Computed values

According to SevenNet-l3i5 (machine-learned potential), Co5Ni3Ge4 (space group Pmm2, orthorhombic) (remark: doubtful: it relaxed to a cell whose proportions differ from the given one's by over 8%; without LO-TO splitting) has a highest Γ-point phonon frequency of 302 cm^-1.